First-principles data

Q: What does PET-OMat-S (machine-learned potential) give for the (10-10) surface of RbC8 in P6/mmm (8.6 Å film)?
A: The surface energy σ is 2.47 J/m2.

Q: What does LDA give for In4PAs2Sb in Cmmm?
A: The density of states within about 0.4 eV of the Fermi energy is 0.507 states/eV per atom.

Task: estimate the PBEsol result for a neutral Mg vacancy in MgZnGeO4 in Imma (28-atom cell).
Answer: mean outward NN displacement Δr around the defect 0.075 Å and maximum change in position of a host atom 0.084 Å

Task: estimate the PBEsol result for the (110) surface of zinc-blende SnC in F-43m (9.0 Å film, hydrogen-capped).
Answer: E_vac − E_CBM 2.71 eV